| Compound | Space group | System | Method | Volume per atom [A^3/atom] |
|---|---|---|---|---|
| TiW | Cmmm, orthorhombic | (001) plane strained biaxially by -3% | DFT-PBE | 16 |